First-principles data

Within HSE06 hybrid DFT, carbon incorporated on the lanthanum sublattice (CLa) in hexagonal lanthana in P-3m1 (overall spin moment 1 μB when the defect charge is 0, 0 μB when it is -1, metastable arrangement when it is 0) (remark: it has rearranged away from the named sites; one charge is never the lowest (negative U); the host also self-traps holes; such energies were too low in their lab check) is found to have an Eem for hole capture at q = -1 (vertical, if radiative) of 0.75 eV and a vertical valence-band-to-defect transition energy, initial charge 0 of 4.57 eV. Bismuth incorporated on the zinc sublattice (BiZn) in wurtzite zinc oxide (overall spin moment 1 μB when the defect charge is +2, 0 μB when it is +1) was studied in HSE06 hybrid DFT (remark: such energies were too low in their lab check), where its vertical emission energy for recombination of a conduction band electron with the defect in charge state +2 equals 1.42 eV and its vertical valence-band-to-defect transition energy, initial charge +2 equals 1.12 eV. Within DD-r²SCAN, titanium incorporated on the zirconium sublattice (TiZr) in monoclinic zirconium dioxide in P21/c (overall spin moment 0 μB when the defect charge is 0, 1 μB when it is -1) (remark: such values missed their lab check) is found to have a vertical emission energy for recombination of a conduction band electron with the defect in charge state 0 of 0.91 eV and a vertical photoionization energy for electron emission from charge state -1 of 3.04 eV. Within r2SCAN meta-GGA, magnesium incorporated on the hafnium sublattice (MgHf) in polar orthorhombic hafnia in Pca21 (overall spin moment 1 μB when the defect charge is -1, 0 μB when it is -2) (remark: one charge is never the lowest (negative U); such energies were too low in their lab check) is found to have a vertical emission energy for recombination of a conduction band electron with the defect in charge state -1 of 3.32 eV and a vertical valence-band-to-defect transition energy, initial charge -1 of 1.62 eV. Within DD-r²SCAN, rhodium incorporated on the hafnium sublattice (RhHf) in HfZrO4 (HZO) in Pc (overall spin moment 1 μB when the defect charge is -2, 0 μB when it is -3, metastable arrangement when it is -3) (remark: a lower electronic state was found; the host also self-traps holes; such values missed their lab check) is found to have an Eem for hole capture at q = -3 (vertical, if radiative) of 3.76 eV. Within HSE06 hybrid DFT, aluminum incorporated on the gallium sublattice paired with a zinc-site vacancy (AlGa–VZn) in InGaZnO4 (IGZO) in P2/m (no cation disorder, net spin moment per supercell 1 μB in charge state -1 and 0 μB in charge state -2) (remark: one charge is never the lowest (negative U); such energies were too low in their lab check) is found to have a vertical emission energy for recombination of a conduction band electron with the defect in charge state -1 of 0.48 eV, a vertical photoionization energy for electron emission from charge state -2 of 2.64 eV, an Eem for hole capture at q = -2 (vertical, if radiative) of 0.38 eV and a vertical valence-band-to-defect transition energy, initial charge -1 of 2.54 eV. Zinc incorporated on the aluminum sublattice paired with a nitrogen-site vacancy (ZnAl–VN) in wurtzite aluminum nitride (overall spin moment 0 μB when the defect charge is +2, 1 μB when it is +1) was studied in HSE06 hybrid DFT (remark: such energies were too low in their lab check), where its vertical emission energy for recombination of a conduction band electron with the defect in charge state +2 equals 2.98 eV, its vertical photoionization energy for electron emission from charge state +1 equals 5.34 eV, its Eem for hole capture at q = +1 (vertical, if radiative) equals 0.26 eV and its vertical valence-band-to-defect transition energy, initial charge +2 equals 2.62 eV. N on O's site in HfSiO4 in I41/amd (net spin 1 μB at charge 0 and 0 μB at charge -1) was studied in HISS (remark: such values missed their lab check), where its vertical emission energy for recombination of a conduction band electron with the defect in charge state 0 equals 3.50 eV, its vertical photoionization energy for electron emission from charge state -1 equals 6.21 eV, its Eem for hole capture at q = -1 (vertical, if radiative) equals 2.00 eV and its vertical valence-band-to-defect transition energy, initial charge 0 equals 4.71 eV. Silver incorporated on the gallium sublattice (AgGa) in CuAu-I ordered GaInAs2 (overall spin moment 0 μB when the defect charge is 0, 1 μB when it is -1) was studied in HSE06 hybrid DFT (remark: the spin is unsure; such energies were too low in their lab check), where its vertical emission energy for recombination of a conduction band electron with the defect in charge state 0 equals 0.45 eV, its vertical photoionization energy for electron emission from charge state -1 equals 0.55 eV, its Eem for hole capture at q = -1 (vertical, if radiative) equals 0.08 eV and its vertical valence-band-to-defect transition energy, initial charge 0 equals 0.18 eV. Within HSE06 hybrid DFT, B on Ge's site in α-quartz GeO2 in P3121 (net spin 1 μB at charge 0 and 0 μB at charge -1) (remark: such energies were too low in their lab check) is found to have a vertical emission energy for recombination of a conduction band electron with the defect in charge state 0 of 1.26 eV, a vertical photoionization energy for electron emission from charge state -1 of 4.59 eV, an Eem for hole capture at q = -1 (vertical, if radiative) of 0.99 eV and a vertical valence-band-to-defect transition energy, initial charge 0 of 4.32 eV. A sulfur substitutional paired with a tellurium substitutional (SSi–TeSi) in silicon-I (overall spin moment 1 μB when the defect charge is +1, 0 μB when it is 0) was studied in r2SCAN meta-GGA (remark: depends on the cell's size; such energies were too low in their lab check), where its vertical emission energy for recombination of a conduction band electron with the defect in charge state +1 equals 0.05 eV, its vertical photoionization energy for electron emission from charge state 0 equals 0.07 eV, its Eem for hole capture at q = 0 (vertical, if radiative) equals 0.70 eV and its vertical valence-band-to-defect transition energy, initial charge +1 equals 0.72 eV. Cobalt incorporated on the magnesium sublattice (CoMg) in MgO (magnesium oxide) in Fm-3m (overall spin moment 1 μB when the defect charge is +2, 0 μB when it is +1) was studied in HSE06 hybrid DFT (remark: the spin is unsure; such energies were too low in their lab check), where its vertical emission energy for recombination of a conduction band electron with the defect in charge state +2 equals 5.14 eV and its vertical valence-band-to-defect transition energy, initial charge +2 equals 1.40 eV. Iron incorporated on the titanium sublattice (FeTi) in anatase titanium dioxide in I41/amd (overall spin moment 4 μB when the defect charge is 0, 5 μB when it is -1) was studied in DD-r²SCAN (remark: such values missed their lab check), where its vertical emission energy for recombination of a conduction band electron with the defect in charge state 0 equals 1.55 eV and its vertical photoionization energy for electron emission from charge state -1 equals 3.80 eV. Nickel incorporated on the aluminum sublattice (NiAl) in corundum (aluminum oxide) (overall spin moment 0 μB when the defect charge is +1, 1 μB when it is 0) was studied in DD-r²SCAN (remark: a lower electronic state was found; such values missed their lab check), where its vertical emission energy for recombination of a conduction band electron with the defect in charge state +1 equals 6.90 eV, its vertical photoionization energy for electron emission from charge state 0 equals 9.52 eV, its Eem for hole capture at q = 0 (vertical, if radiative) equals 0.63 eV and its vertical valence-band-to-defect transition energy, initial charge +1 equals 3.25 eV. Within r2SCAN meta-GGA, osmium incorporated on the tin sublattice (OsSn) in rutile tin dioxide in P42/mnm (overall spin moment 0 μB when the defect charge is +2, 1 μB when it is +1, metastable arrangement when it is +1) (remark: such energies were too low in their lab check) is found to have a vertical emission energy for recombination of a conduction band electron with the defect in charge state +2 of 0.57 eV and a vertical valence-band-to-defect transition energy, initial charge +2 of 1.21 eV. Within r2SCAN meta-GGA, magnesium incorporated on the silicon sublattice paired with a silicon-site vacancy (MgSi–VSi) in 4H-silicon carbide (Si(h) and Si(k) sites, total magnetization 2 μ_B (q = -2) and 3 μ_B (q = -3)) (remark: the same atoms are lower as another defect; the spin is unsure; may be a broken-symmetry spin state; the pair isn't bound at some charges; such energies were too low in their lab check) is found to have a vertical emission energy for recombination of a conduction band electron with the defect in charge state -2 of 0.61 eV, a vertical photoionization energy for electron emission from charge state -3 of 1.05 eV, an Eem for hole capture at q = -3 (vertical, if radiative) of 1.56 eV and a vertical valence-band-to-defect transition energy, initial charge -2 of 1.99 eV. Within HSE06 hybrid DFT, hafnium incorporated on the silicon sublattice paired with magnesium incorporated on the silicon sublattice (HfSi–MgSi) in β-silicon nitride in P63/m (overall spin moment 1 μB when the defect charge is -1, 0 μB when it is -2) (remark: such energies were too low in their lab check) is found to have a vertical emission energy for recombination of a conduction band electron with the defect in charge state -1 of 3.37 eV, a vertical photoionization energy for electron emission from charge state -2 of 4.98 eV, an Eem for hole capture at q = -2 (vertical, if radiative) of 0.78 eV and a vertical valence-band-to-defect transition energy, initial charge -1 of 2.40 eV. Cu on B's site in cubic BAs in F-43m (net spin 2 μB at charge 0 and 1 μB at charge -1) was studied in DD-r²SCAN (remark: the spin is unsure; such values missed their lab check), where its vertical emission energy for recombination of a conduction band electron with the defect in charge state 0 equals 1.34 eV, its vertical photoionization energy for electron emission from charge state -1 equals 1.51 eV, its Eem for hole capture at q = -1 (vertical, if radiative) equals 0.37 eV and its vertical valence-band-to-defect transition energy, initial charge 0 equals 0.55 eV. Carbon incorporated on the oxygen sublattice paired with an oxygen-site vacancy (CO–VO) in beta-gallium(III) oxide (at O sites with 3 Ga neighbors (average 1.91 Å) and 4 Ga neighbors (average 2.01 Å), spin moment 1 μB in the +1 charge state and 0 μB in the 0 charge state, with the +1 charge state in a metastable structure) was studied in HISS (remark: one charge is never the lowest (negative U); the host also self-traps holes; such values missed their lab check), where its Eem for hole capture at q = 0 (vertical, if radiative) equals 1.67 eV and its vertical valence-band-to-defect transition energy, initial charge +1 equals 4.58 eV. Within r2SCAN meta-GGA, carbon incorporated on the oxygen sublattice paired with a potassium interstitial defect (C_{O}–K_{i}) in α-quartz silica in P3221 (overall spin moment 2 μB when the defect charge is +1, 1 μB when it is 0, metastable arrangement when it is +1) (remark: such energies were too low in their lab check) is found to have a vertical emission energy for recombination of a conduction band electron with the defect in charge state +1 of 4.03 eV and a vertical valence-band-to-defect transition energy, initial charge +1 of 2.58 eV. Within DD-r²SCAN, Se on C's site in C in Fd-3m (net spin 0 μB at charge +2 and 1 μB at charge +1) (remark: such values missed their lab check) is found to have a vertical emission energy for recombination of a conduction band electron with the defect in charge state +2 of 2.03 eV, a vertical photoionization energy for electron emission from charge state +1 of 3.24 eV, an Eem for hole capture at q = +1 (vertical, if radiative) of 2.35 eV and a vertical valence-band-to-defect transition energy, initial charge +2 of 3.56 eV. A phosphorus-site vacancy (VP) in 3C-gallium phosphide (overall spin moment 1 μB when the defect charge is 0, 0 μB when it is -1) was studied in HSE06 hybrid DFT (remark: one charge is never the lowest (negative U); such energies were too low in their lab check), where its vertical emission energy for recombination of a conduction band electron with the defect in charge state 0 equals 0.68 eV, its vertical photoionization energy for electron emission from charge state -1 equals 1.72 eV, its Eem for hole capture at q = -1 (vertical, if radiative) equals 0.54 eV and its vertical valence-band-to-defect transition energy, initial charge 0 equals 1.58 eV. Mg on Ti's site in tetragonal SrTiO3 in I4/mcm (net spin 1 μB at charge -1 and 0 μB at charge -2) was studied in DD-r²SCAN (remark: one charge is never the lowest (negative U); depends on the cell's size; may include a distortion of the host itself; such values missed their lab check), where its vertical emission energy for recombination of a conduction band electron with the defect in charge state -1 equals 1.92 eV and its vertical valence-band-to-defect transition energy, initial charge -1 equals 1.83 eV. Within r2SCAN meta-GGA, nitrogen incorporated on the oxygen sublattice (NO) in cubic yttria in Ia-3 (overall spin moment 1 μB when the defect charge is 0, 0 μB when it is -1) (remark: the host also self-traps holes; such energies were too low in their lab check) is found to have an Eem for hole capture at q = -1 (vertical, if radiative) of 0.75 eV and a vertical valence-band-to-defect transition energy, initial charge 0 of 2.72 eV.